Computed values

We ran r2SCAN+rVV10 on the etch step (*Si)2(*SiCl)SiCl + HF(g) → (*Si)2(*SiCl)SiF + HCl(g) (HF replacing Cl) on Cl-terminated Si(100)-(2×1) (one Cl per dimer atom) (computational cell spanning 1.18 nm² in the surface plane) (remark: this method missed its lab check on barriers) and found that its activation barrier (from the adsorbed state) is 1.06 eV, its transition-state energy (relative to the separated reactants) is 0.88 eV and its reverse barrier (from the adsorbed products) is 1.22 eV.